According to r2SCAN+rVV10, the reaction [C6H13S]* + Ru(tmm)(CO)3 → [C6H13S]Ru(tmm)(CO)2* + CO (Ru(tmm)(CO)3 = tricarbonyl(trimethylenemethane)ruthenium) at a full inhibitor layer of hexanethiol (bound by HexSH → C6H13S* + ½ H2; 5.6 per nm²) on pristine TiN(100) (simulation cell cross-section 1.78 nm²) (remark: not checked against measurements; from a constrained structure, not a true saddle) has a transition-state energy (relative to the separated reactants) of 6.48 eV.

At the ωB97M-V/C-PCM//B3LYP-D4 level, Si–C bond cleavage in the SiC or SiCO cluster model SiF3-CH(SiH3)2 by OH⁻ in aqueous solution (3 additional explicit water molecules, 1 M etchant, associative mechanism) (remark: this method missed its lab check; the change with temperature is unreliable) shows a log10 of the Eyring rate per bond in s⁻¹ (80 °C, 1 mol/L of etchant) of -4.8.

According to ωB97M-V//ωB97X-D3(BJ), the gas-phase dissociation CuCl(PMe3) → Cu(PMe3) + Cl (remark: not checked against measurements) has a bond dissociation energy at 0 K of 5.20 eV.

At the PBEsol ΔSCF on r2SCAN+rVV10 geometries level, a surface Zn atom (bonded to 3 O, and to N of the adsorbate; 1.4 Å below the adsorbate-free surface's top heavy atom) beside intact adsorbed Ta(NMe2)5 on bare amorphous InGaZnO4 (coverage 0.86 per nm²) (remark: its lab check passed, but had no case like this; one small patch, and a learned potential made the glass; partly dissociated, with a bond stretched by over 18%; at best metastable, as a reacted form is lower; a bond of the surface opens) shows a core-level Zn 2p3/2 binding-energy shift (relative to the substrate's own line) of -0.26 eV.

At the r2SCAN ΔSCF level, an O atom (of a hydroxyl; neighbours Ga at 1.89 Å (which has 4 O), In at 2.30 Å (6 O), In at 2.46 Å (5 O); H at 0.980 Å; 0.98 Å from the defect) at interstitial H (charge -1; as a hydroxyl; nearest metals Ga at 2.4 Å, In at 2.6 Å, In at 2.7 Å, Ga at 2.8 Å and Ga at 2.9 Å) in amorphous oxide of In and Ga in the atomic ratio 1:1 (remark: a learned potential made the glass; the structure isn't a minimum in HSE06; metals trap two of the electrons, and in HSE06 such forms are almost never as stable as charge +1; includes a lasting rearrangement of the glass; without the cell's charged background, about 0.2 eV higher per unit of positive charge) shows a core-level O 1s binding-energy shift (relative to its element's mean in the defect-free film) of 2.22 eV.

At the RPBE on r2SCAN+rVV10 geometries level, single Ru adatom on a free-standing pristine 1T-SnS2 monolayer (remark: not checked against measurements; assumes that the spin changes freely) shows a barrier to pass through the sheet from where it lands of 1.94 eV.

At the r2SCAN+rVV10//rev-vdW-DF2 level, the dissociation of adsorbed SiH2I2 into adsorbed SiH2I and I on Ni/Si-terminated NiSi(111) at a preadsorbed Si coverage of 2.6 nm⁻² (cell cross-section 1.16 nm^2) (remark: the same calculation in rev-vdW-DF2 missed its lab check on clean surfaces' barriers) shows an activation barrier from the adsorbed reactant of 0.49 eV, a reverse activation barrier from the separately adsorbed products of 1.53 eV and an energy of the transition state relative to the gas-phase reactant of -0.12 eV.

According to RPBE//rev-vdW-DF2, COH adsorbed on Co/Si-terminated CoSi2(110) (remark: the same calculation in rev-vdW-DF2 missed its lab check) has a formation energy (against CH4(g), H2O(g) and H2(g)) of 2.54 eV.

At the r2SCAN-D4//ωB97X-D3(BJ) level, gaseous dmamp (name: 1-dimethylamino-2-methyl-2-propoxyl radical) (remark: this method's mean absolute error is over its lab check's limit) shows an adiabatic electron affinity of 1.68 eV.

At the ωB97M-V//r2SCAN+rVV10 level, the reaction C4H10O3P* + H2O → BuPO3H2 + OH* at a full inhibitor layer of butylphosphonic acid (bound by BuPO3H2 + OH* → PC4H10O3* + H2O; 4.5 per nm²) on hydroxylated monoclinic ZrO2(-111), with 4.5 bridging OH per nm² (1.33 nm² cell) (remark: r2SCAN+rVV10 missed its lab check on layers' densities and losses; a higher saddle may lie on the way; the reference surface relaxed to a lower form) shows an activation barrier (from the adsorbed state) of 0.89 eV and a transition-state energy (relative to the separated reactants) of 0.50 eV.

According to r2SCAN+rVV10//rev-vdW-DF2, the CHCHCHC* + O* → CCHCHC* + OH* step on the (111) surface of Ir (remark: the same calculation in rev-vdW-DF2 missed its lab check) has an activation barrier from the separately adsorbed reactants of 1.49 eV.

According to ωB97X-D3(BJ), the transition state of the gas-phase reaction Hf(CH3)2Cp2 + cyclo[NHSiH2NHSiH2] → Hf(NHSiH2NHSiH2(cyclo[CHCHCHCHCH]))(CH3)2Cp (singlet path; second reactant: a molecular model of a silazane ring of two Si; surface modeled: silicon nitride) (remark: another of the model's groups binds in the highest saddle, which may lie too low) has a C-Si Mayer bond order (additional bond between the two reactants) of 0.34 and a total Hirshfeld charge on the first reactant's atoms of 0.00 e.

At the PBE0-D3(BJ) level, the gas-phase reaction SiH3(NMe2) + NH3 → SiH3(NH2) + HNMe2 shows a magnitude of the transition state's imaginary frequency of 1276 cm-1, a N-H distance in the transition state (breaking bond) of 1.336 Å, a Si-N distance in the transition state (breaking bond) of 1.901 Å, a N-H distance in the transition state (forming bond) of 1.243 Å and a Si-N distance in the transition state (forming bond) of 2.030 Å.

At the ωB97M-V//ωB97X-D3(BJ) level, the GeCl2 + O channel of gas-phase GeOCl2 dissociation (remark: not checked against measurements) shows a bond dissociation energy at 0 K of 3.15 eV.

At the rev-vdW-DF2 on r2SCAN+rVV10 geometries level, the reaction Si-N + HBr → Si-Br + H-N of one molecule with one Si-N bond in hydrogenated amorphous silicon carbonitride (SiCN:H) with 39% H (modelled as Si36N22C28H54) (at one 1.76 Å bond picked for a low transition state, with the attacked Si bonded to 1 H, 1 N and 2 C, and the leaving N to 3 Si at angles of 112° and 128° to the bond) (remark: the same calculation in r2SCAN+rVV10 missed its lab check on reaction energies; the glass is a bond-switching model) shows a reaction energy (from the free gas and the empty glass, negative if favourable) of -0.02 eV.

At the r2SCAN+rVV10 + spin-orbit coupling level, a vacancy of S in free-standing monolayer WS2 (2H) under 2% biaxial compression (remark: such values missed their lab check) shows a transition level above valence band (0/-1) of 1.64 eV, a transition level below conduction band (0/-1) of 0.12 eV and a transition level relative to the vacuum level (0/-1) of -4.01 eV.

According to r2SCAN meta-GGA, an O atom (bonded to 2 In and 1 Ga; 3.68 Å from the defect) at an O vacancy (charge +2; the missing O was bonded to 1 In and 2 Ga; nearest metals In at 2.1 Å, Ga at 2.3 Å, Ga at 2.5 Å, Ga at 2.6 Å and Ga at 3.5 Å) in amorphous oxide with a metal composition of In:Ga:Zn = 2:3:1 (remark: such values missed their lab check; a learned potential made the glass) has a quadrupole coupling C_Q of ¹⁷O of 4.98 MHz and a field-gradient asymmetry η of 0.56.

According to ωB97M-V/SMD//B3LYP-D4, the Si-O bond-breaking step in wet etching of low-k OSG (modeled by the Si(CH3)(OH)2-OSi(OH)3 cluster) by aqueous F⁻ (3 additional explicit water molecules, 1 M etchant, associative mechanism) (remark: this method missed its lab check; the change with temperature is unreliable) has a Gibbs energy barrier at 80 °C (largest rise from the reactants or any minimum reached first) of 72.6 kJ/mol and a log10 of the Eyring rate per bond in s⁻¹ (80 °C, 1 mol/L of etchant) of 2.1.

At the DD-r2SCAN level, a C_i center in monoclinic HfO2 (total magnetic moment 1 μB for q = +1 and 0 μB for q = 0) (remark: such barriers missed their lab check, and real ones can be far lower) shows a classical capture barrier from the configuration-coordinate curves (electron capture at charge +1) of 0.12 eV and a Marcus capture barrier (electron capture at charge +1) of 0.10 eV.

According to ωB97M-V/C-PCM//B3LYP-D4, the aqueous cleavage of the As-O bond of As(OH)2-OAs(OH)2 (a cluster model of the native oxide of a III-V compound of As) by F⁻ (3 additional explicit water molecules, 1 M etchant, associative mechanism) (remark: this method missed its lab check; the vibrations don't confirm a saddle) has a Gibbs energy of the first transition state relative to the separated reactants (As-F forms, 25 °C) of 38.5 kJ/mol.

At the r2SCAN with semicore states level, an O atom (bonded to 1 Ga and 2 Zn at 1.82 to 1.95 Å) in amorphous In-Ga-Zn oxide (In:Ga:Zn = 5:1:6) (defect-free, quenched sample 2) (remark: such values missed their lab check; a learned potential made the glass) shows a quadrupole coupling C_Q of ¹⁷O of 4.00 MHz.

According to LAK on r2SCAN geometries, an O atom (bonded to 1 In and 3 Zn; 3.55 Å from the defect) at an O vacancy holding two H (charge +2; as one H on metal and a hydroxyl; the missing O was bonded to 2 In and 1 Ga; nearest metals Ga at 1.9 Å, In at 2.1 Å, In at 2.2 Å, Ga at 3.2 Å and Ga at 3.2 Å) in amorphous oxide with a metal composition of In:Ga:Zn = 1:3:2 (remark: such values missed their lab check; a learned potential made the glass) has a quadrupole coupling C_Q of ¹⁷O of -3.25 MHz.

According to RPBE//rev-vdW-DF2, the decomposition of surface-bound N2O to surface-bound N2 and oxygen adatom on Cu(111) (remark: not checked against measurements) has a reaction energy (each species adsorbed separately) of -1.70 eV.

According to RPBE//rev-vdW-DF2, the decomposition of surface-bound CH2CCH to surface-bound CHCCH and hydrogen adatom on Rh(211) has an activation barrier from the adsorbed reactant of 0.58 eV.